Simulation summary

## Cu2TiZn3 (P6_3/mmc)
r2SCAN results
average volume of titanium atoms by Bader partitioning: 10.7 Å³
average volume of copper atoms by Bader partitioning: 14.5 Å³
average volume of zinc atoms by Bader partitioning: 14.1 Å³

## AsF5Pb (P1)
r2SCAN results
electron density-of-states effective mass: 2.3 m0
conduction-band effective DOS at 300 K: 8.6e+19 per cm³
energy separation between the two lowest conduction bands: 0.58 eV
valence-band hole effective mass: 2.5 m0
effective hole mass for density of states calculations: 4.7 m0
valence band effective density of states N_v at 300 K: 2.5e+20 per cm³

## Na2O19Ti9 (C2/m)
r2SCAN results
m_e*: 2.00 m0

## C24H38N8O8 (P-1)
r²SCAN+rVV10 shifted to the HSE06 gap results
lowest photon energy with direct absorption coefficient α_dir ≥ 1 μm⁻¹: 3.51 eV
calculated absorption onset relative to the band gap: 0.09 eV
lowest photon energy with direct absorption coefficient α_dir ≥ 10 μm⁻¹: 4.95 eV
direct contribution to the absorption coefficient at 589 nm: 0.00 per μm
ideal PCE at 0.5 μm absorber thickness (direct transitions only): 0.6 %

## KAgZrF6 (P312)
r2SCAN results
d_NN(Zr–F): 2.02 Å
d_NN(Ag–F): 2.47 Å
d_NN(K–F): 2.68 Å

## AgHf3Pd12 (P4/mmm)
r2SCAN results
real part of the dielectric function at 633 nm: 24
ε″(633 nm): 28

## Cu3InTiS4 (P21/m)
r²SCAN shifted to the HSE06 gap results
n (E ∥ b, λ = 589 nm): 2.95
principal refractive index at 589 nm (axis nearly normal to the ab plane): 2.98
n (λ = 589 nm, E at 9° to a): 3.33

## RbSm2CuS4 (Cmcm)
r2SCAN results
B/G: 1.73
longitudinal speed of sound: 4.48 km/s
S-wave velocity V_S: 2.56 km/s
average elastic wave velocity v_m: 2.84 km/s
Debye temperature T_D: 291 K
lower limit of lattice thermal conductivity: 0.63 W m-1 K-1